| formula | space group | system | theory | remark | work function [eV] |
|---|---|---|---|---|---|
| Heusler VMn<sub>2</sub>Al | Fm-3m | (110) surface, film 4.1 angstroms in thickness | PBE | doubtful | 4.52 |
| Hf<sub>2</sub>TiC<sub>3</sub> | Immm | (001) surface, film 19.1 angstroms in thickness | r2SCAN | - | 3.33 |
| niobium phosphide (NbP) | P-6m2 | (11-20) surface, film 11.6 angstroms in thickness | PBE | - | 4.04 |
| MgSn | - | thin (100)-oriented layer, ~11 Å thick, indexed on the ordered crystal's axes | LDA | - | 3.98 |
| Ca<sub>2</sub>SnGe | Amm2 | (010) surface, film 9.4 angstroms in thickness | optB88-vdW | - | 2.80 |
| half-Heusler MnPtSb | - | (110) surface, film 4.3 angstroms in thickness | PBEsol | - | 4.49 |
| IrPdGe<sub>2</sub> | Pmc2<sub>1</sub> | (010) surface, film 18.6 angstroms in thickness | PBEsol | - | 4.46 |
| Ti<sub>5</sub>C<sub>2</sub>N<sub>3</sub> | C2/m | (100) surface, film 6.7 angstroms in thickness | optB88-vdW | - | 3.53 |